First-principles data

r2SCAN+rVV10 gives monoclinic Sn6As5 (C2/m, monoclinic) a density of states at the Fermi energy including spin-orbit interaction of 0.37 per eV per atom. r2SCAN+U+rVV10 predicts that triclinic Rb2InTiI6 (P-1, triclinic) has a d_NN(Ti–I) of 2.81 angstrom, a d_NN(In–I) of 3.30 angstrom and a d_NN(Rb–I) of 3.69 angstrom. r2SCAN+U predicts that trigonal BaMnAsO6 (P312, trigonal) has a mean net atomic charge of Ba from Bader analysis of 1.71 e, a mean net atomic charge of Mn from Bader analysis of 2.03 e, a mean net atomic charge of As from Bader analysis of 2.88 e and a mean net atomic charge of O from Bader analysis of -1.10 e. r2SCAN gives hexagonal ZrNiSb (P-6m2, hexagonal) an absorptive part of the interband relative permittivity at 3 eV of 13 and an absorptive part of the interband relative permittivity at 5 eV of 11. r2SCAN predicts that tetragonal Na2SrUS4 (I-4m2, tetragonal) has an onset of opposite-spin states below the top of the valence band of 1.56 eV and an energy of the other spin channel's band edge above the conduction band minimum of 1.03 eV. r2SCAN+rVV10 predicts that triclinic La6TcI10 (P-1, triclinic) has an energy above the hull (EAH) of 4 meV/atom, a cohesive energy E_c of 4.22 eV/atom, a density of 5.16 g/cm^3 and a DFT+SOC formation energy of -1.467 eV/atom. r2SCAN gives Mg4BiSbN (Cmcm) a Drude plasma frequency of 3.06 eV, a root mean square (RMS) electron velocity on the Fermi surface of 4.25 ×10⁵ m/s, a resistivity–mean free path product (ρλ) of 24.2 ×10⁻¹⁶ Ω m², a lowest plasma frequency ω_p of 2.66 eV, a Drude plasma energy (maximum over directions) of 3.29 eV and a resistivity–mean free path product along the best axis of 21.2 ×10⁻¹⁶ Ω m². r2SCAN gives tetragonal Cu3BS4 (I-42m, tetragonal) a shear modulus of 39.2 GPa, a Young modulus of 104 GPa, a lateral contraction ratio ν of 0.33, a density of 4.37 g/cm^3, a bulk modulus of 103 GPa and a universal anisotropy index (5G_V/G_R + K_V/K_R − 6) of 0.68.